Computed values

We ran PBEsol on In2PAs(11-20) (No. 160) (slab thickness = 8.5 Å) and found that its EA is 4.03 eV.